When LiH2As3O9 in P2_1/c, monoclinic is calculated with DFT-r2SCAN, the Li-site Vzz is -0.101 ×10²¹ V/m², the Li-site field-gradient asymmetry parameter is 0.48, the Li NQCC (absolute value) is 0.098 MHz and the maximum lithium nuclear quadrupole resonance (NQR) frequency is 0.051 MHz.